Calculated properties

bare TiN(100) slab, reaction Mo(CO)6 → Mo(CO)5* + CO* at a full inhibitor layer of bis(dimethylamino)dimethylsilane (bound by SiMe2(NMe2)2 → SiC4H12N* + C2H6N*; 1.1 per nm²), at a gas pressure of 10 Pa, in a 1.78 nm² simulation cell | transition-state theory on optB88-vdW//r²SCAN+rVV10 (remark: not checked against measurements; no saddle was found; the products lie above the transition state; with estimated vibrations) | log10 of the forward rate per site in s⁻¹ at 250 °C, ignoring the reverse reaction: 0.9
methylated a-SiO₂ (SiOCH model) with 2.8 Si-CH₃ and 1.4 OH per nm², reaction O-H* + Mn(iPr-amd)2 → O-Mn(iPr-amd)* + HiPr-amd (Mn(iPr-amd)2 = bis(N,N'-diisopropylacetamidinato)manganese), cell footprint 1.45 nm² | HSE06-D3(BJ)//r²SCAN+rVV10 (remark: not checked against measurements; one patch of a glass that a learned potential made; the slab may have a lower form) | adsorbed-product state energy with respect to the isolated reactants: -2.12 eV | energy of the separated products relative to the separated reactants: -0.44 eV | energy of desorption of the volatile product: 1.67 eV